| crystal | theory | remark | result |
|---|---|---|---|
| AlAs(110) on top of FeAs2(010) | r2SCAN+rVV10 | - | work of separation 0.876 J/m²; minimum interfacial distance 2.44 angstrom; interface dipole -0.491 eV |
| P63/mmc Os(0001) on P4/mmm MnGa(101) | r2SCAN+rVV10 | - | work of separation 4.64 J/m²; minimum interfacial distance 2.66 angstrom; work function difference (film minus the substrate) 0.861 eV |
| P63/mmc Zr(0001) on Fm-3m Li3Sb(111) | r2SCAN+rVV10 | this method failed a lab check: work of separation | work of separation 1.50 J/m² |
| Al(111) on top of SrTe(100) | r2SCAN+rVV10 | this method failed a lab check: work of separation | work of separation 0.571 J/m² |
| Au(111) on top of Ba2TiSi2O8(100) | r2SCAN+rVV10 | this method failed a lab check: work of separation | work of separation 0.595 J/m² |
| Mo2N(001) on top of CuS2(100) | r2SCAN+rVV10 | - | work of separation 2.28 J/m²; minimum interfacial distance 2.40 angstrom; work function difference (film minus the substrate) -1.47 eV |
| GeS(001) on top of cubic SrZrO3(110) | r2SCAN+rVV10 | - | work of separation 0.560 J/m²; minimum interfacial distance 1.83 angstrom; interface dipole 0.874 eV |
| GaS(0001) on top of CaMg2N2(0001) | r2SCAN+rVV10 | - | work of separation 0.499 J/m²; minimum interfacial distance 2.73 angstrom; interface dipole 0.630 eV |
| I-42d CuInSe2(110) on F-43m CdTe(110) | r2SCAN+rVV10 | - | work of separation 0.329 J/m²; minimum interfacial distance 2.70 angstrom; interface dipole 0.387 eV |
| MoSi2(110) on top of AlInP2(100) [zincblende (110)] | r2SCAN+rVV10 | this method failed a lab check: work of separation | work of separation 1.71 J/m² |
| LuNbO4(010) on top of monoclinic BiVO4(010) | r2SCAN+rVV10 | - | work of separation 1.90 J/m²; minimum interfacial distance 2.32 angstrom; interface dipole -0.212 eV |
| Te(10-10) on top of SrMg2As2(10-11) | r2SCAN+rVV10 | - | work of separation 0.486 J/m²; minimum interfacial distance 2.68 angstrom; interface dipole 0.896 eV |